crystal & case & functional & remark & result \\
\hline
amorphous In-Ga-Zn oxide (In:Ga:Zn = 3:2:1) & Zn atom (bonded to 5 O; 3.92 Å from the defect) at an O vacancy (charge 0; the missing O was bonded to 1 In, 2 Ga and 1 Zn; nearest metals Ga at 1.8 Å, In at 1.8 Å, Zn at 2.5 Å, Ga at 2.5 Å and Ga at 3.5 Å) & r²SCAN & not checked against measurements; a learned potential made the glass; with the core hole its sign may differ & initial-state chemical shift of the Zn 1s binding energy from its mean in the defect-free film 0.01 eV; initial-state Zn 1s core-level shift (CLS) from the same atom's binding energy in the pristine structure 0.03 eV \\
adsorbate-free Co (0001) facet & Ru atom (bonded to 6 C, and to 4 Co of the surface) of intact adsorbed RuCp2, adsorbate coverage of 1.19 per nm² & RPBE ΔSCF on r2SCAN+rVV10 geometries & its lab check passed, but had no case like this; partly dissociated, with a bond stretched by over 18%; its calibration, in a metal, may not carry over; at best metastable, as a reacted form is lower; about the mean of a spin-split line; less sure for a transition metal in a compound & Ru 3d5/2 core-level binding energy (CLBE, Fermi-level reference, aligned to one measured peak) 279.66 eV \\
In-Ga-Zn oxide (amorphous, 1:2:1 metal atomic ratio) & Ga atom (neighbours O at 1.91, 1.95, 2.00 and 2.06 Å; H at 1.67 Å; nearest metal Zn at 2.90 Å; 1.67 Å from the defect) at an O vacancy holding two H (charge +2; as one H on metal and a hydroxyl; the missing O was bonded to 1 In, 1 Ga and 1 Zn; nearest metals Zn at 1.9 Å, Ga at 2.1 Å, In at 2.9 Å, Ga at 3.3 Å and Ga at 3.3 Å) & HSE06 ΔSCF on r2SCAN geometries & not checked against measurements; a learned potential made the glass; without the cell's charged background, about 0.2 eV higher per unit of positive charge & ΔBE(Ga 2p) relative to the Ga mean in the defect-free film 0.14 eV \\
gaseous Mg(OH)(acac) & name: (acetylacetonato)(hydroxo)magnesium & ωB97M-V//ωB97X-D3(BJ) & - & proportion of C 2p character in the extra electron's orbital in the optimised anion structure 62 %; proportion of O 2p character in the extra electron's orbital in the optimised anion structure 23 %; proportion of H 1s character in the extra electron's orbital in the optimised anion structure 9 %; fraction of the relaxed anion's excess-electron orbital outside the occupied free-atom shells 6 %; root-mean-square orbital radius r_rms of the excess electron (relaxed anion) 2.1 Å \\